When Ru(EtCp)2/Al(111) (clean surface) (coverage 0.91 per nm², intact) is calculated with vdW-DF2 (remark: the same calculation in r2SCAN+rVV10 missed its lab check), the ΔE_ads (negative means binding) is -0.69 eV. We ran rev-vdW-DF2 on SiH3N(CH3)2 adsorbed on Si-terminated IrSi(011) (axes b < a < c) with 19.1 Ir per nm² adsorbed beforehand (1.57 nm² cell) (remark: this method missed its lab check on clean surfaces; it may split as it lands) and found that its binding energy to the surface (negative if bound) is -1.62 eV.